Q: What does HSE06 hybrid DFT give for Bi substituting for Si in β-ZrSi in Cmcm (1 in 12)?
A: The substitutional energy is 3.1 eV.

Q: What does DFT (PBEsol) give for substitutional Si on the As site (Si(As)) in Cu3AsSe4 in P-43m (substitution level 1/8)?
A: The substitutional energy is -1.1 eV.

Task: estimate the r²SCAN+rVV10 result for Mg substituting for Ti (next to 6 Pt, 4 Ti and 2 Zn) in Ti3Pt2Zn in Pmma (1 in 12) (remark: doubtful: it includes the strain energy of another functional's geometry).
Answer: substitutional energy 0.7 eV

Q: What does r2SCAN meta-GGA give for substitutional P on the Ge site (P(Ge)) in ordered Ge0.2Si0.8 in I41/a (substitution level 1/8)?
A: The substitutional energy is 0.4 eV.

Task: estimate the r2SCAN meta-GGA result for Zr substituting for Ta in TaAs in I41md (1 in 18) (remark: doubtful).
Answer: substitutional energy -1.1 eV

Task: estimate the r²SCAN+D3(BJ) result for P substituting for S in PdSeS in P3m1 (1 in 9).
Answer: substitutional energy 0.4 eV

Q: What does PET-OMat-S (machine-learned potential) give for substitutional Ag on the Fe site (Ag(Fe)) in Heusler FeCo2Ge (substitution level 1/8)?
A: The substitutional energy is 1.2 eV.

Q: What does r2SCAN meta-GGA give for substitutional Ge on the Si site (Ge(Si)) (site 2 of 2) in CaZrIr4Si4 in P4/mmm (substitution level 1/16)?
A: The substitutional energy is 0.7 eV.

Task: estimate the DFT (PBEsol) result for substitutional Hg on the Cd site (Hg(Cd)) in Cd2MnSbO6 in C2/m (substitution level 1/8) (remark: not the ground state).
Answer: substitutional energy 1.7 eV

Task: estimate the SOGGA11 result for substitutional Pb on the Ga site (Pb(Ga)) (site 1 of 2) in ordered In0.75Ga0.25As in Cm (substitution level 1/6) (remark: doubtful: it includes the strain energy of another functional's geometry).
Answer: substitutional energy 0.9 eV

Q: What does DFT (PBEsol) give for substitutional Sb on the Co site (Sb(Co)) in Mn2CoAl in F-43m (substitution level 1/8) (remark: doubtful)?
A: The substitutional energy is 3.2 eV.

Q: What does HSE06 hybrid DFT give for substitutional Fe on the Cr site (Fe(Cr)) in TiCr in P63/mmc (substitution level 1/18) (remark: doubtful: the cells may differ in a second way, such as a distortion that only some of them made, so their differences needn't come from the stated change)?
A: The substitutional energy is -0.9 eV.

Task: estimate the DFT (PBEsol) result for substitutional Zn on the Cu site (Zn(Cu)) in CuAlSe2 in P42/m (substitution level 1/8) (remark: doubtful: the cell's symmetry or starting geometry may have kept it from a lower structure).
Answer: substitutional energy 1.0 eV

Task: estimate the BEEF-vdW result for substitutional Ga on the Sb site (Ga(Sb)) in filled skutterudite SrRu4Sb12 (substitution level 1/24) (remark: doubtful: it includes the strain energy of another functional's geometry).
Answer: substitutional energy 0.6 eV

Task: estimate the DFT (PBEsol) result for In substituting for Zn (8-fold site) in Au5AgZn4 in P4/mmm (1 in 16).
Answer: substitutional energy 0.4 eV

Task: estimate the DFT (PBEsol) result for substitutional vanadium on the Ti site in HfTi2B4 in Immm (substitution level 1/10).
Answer: substitutional energy 0.2 eV

Q: What does r2SCAN meta-GGA give for a substitutional Mg impurity (Mg(Ag)) (site 1 of 2) in 4H-Ag (substitution level 1/48)?
A: The substitutional energy is -0.4 eV.

Task: estimate the r2SCAN meta-GGA result for substitutional P on the S site (P(S)) (site 1 of 3) in PtTa2S6 in C2/m (substitution level 1/18) (remark: doubtful: it includes the strain energy of another functional's geometry).
Answer: substitutional energy 1.7 eV

Q: What does r2SCAN meta-GGA give for F substituting for O (site 4 of 4) in LaBiO4 in P21/c (1 in 16)?
A: The substitutional energy is -1.6 eV.

Task: estimate the r²SCAN+D3(BJ) result for Al substituting for Ga in Mg2Pt3Ga2 in R-3m (1 in 14).
Answer: substitutional energy -0.7 eV

Q: What does r2SCAN meta-GGA give for substitutional Pb on the In site (Pb(In)) (12-fold site) in CaZnIn5 in P4/mmm (substitution level 1/20)?
A: The substitutional energy is 0.0 eV.

Task: estimate the mBEEF result for substitutional Se on the Te site (Se(Te)) (site 1 of 7) in Bi3Sb3S2Te7 in P1 (substitution level 1/14) (remark: doubtful: it includes the strain energy of another functional's geometry).
Answer: substitutional energy -0.2 eV

Task: estimate the r2SCAN meta-GGA result for substitutional Nb on the Mo site (Nb(Mo)) (site 2 of 2) in Mo2AlC in R3m (substitution level 1/14).
Answer: substitutional energy -0.8 eV

Task: estimate the PET-OMat-S (machine-learned potential) result for Br substituting for As in rock-salt InAs in Fm-3m (1 in 16).
Answer: substitutional energy -1.4 eV

Q: What does DFT-LDA give for substitutional Cd on the Ag site (Cd(Ag)) in Mg13Ag2 in P-1 (substitution level 1/6) (remark: doubtful: it includes the strain energy of another functional's geometry)?
A: The substitutional energy is 0.3 eV.

Q: What does DFT-LDA give for substitutional Rh on the Co site (Rh(Co)) (next to 4 Co and 8 Fe) in Fe4Co3Pd in I4/mmm (substitution level 1/12) (remark: doubtful: it includes the strain energy of another functional's geometry)?
A: The substitutional energy is 0.3 eV.

Q: What does SCAN+rVV10 give for substitutional Mo on the Si site (Mo(Si)) in Ti3C2Si in P63/mmc (substitution level 1/8) (remark: doubtful: it includes the strain energy of another functional's geometry)?
A: The substitutional energy is 2.5 eV.

Q: What does r2SCAN meta-GGA give for substitutional Tl on the Al site (Tl(Al)) in In3GaAl2Sb6 in P2 (substitution level 1/4)?
A: The substitutional energy is 0.8 eV.

Q: What does DFT (PBEsol) give for substitutional Ge on the In site (Ge(In)) (site 1 of 5) in In5GaPSb5 in Cm (substitution level 1/15) (remark: doubtful)?
A: The substitutional energy is 0.7 eV.

Task: estimate the r2SCAN meta-GGA result for substitutional Li on the Co site (Li(Co)) in L12 TaCo3 in Pm-3m (substitution level 1/24).
Answer: substitutional energy 1.2 eV

Q: What does HSE06 hybrid DFT give for substitutional Hf on the Zr site (Hf(Zr)) (site 1 of 2) in Zr3Ir2NiZnAl2 in Cm (substitution level 1/9)?
A: The substitutional energy is 0.0 eV.

Q: What does HSE06 hybrid DFT give for Zn substituting for Mg in Li2MgCl4 in Cmmm (1 in 4) (remark: doubtful: it includes the strain energy of another functional's geometry)?
A: The substitutional energy is 2.3 eV.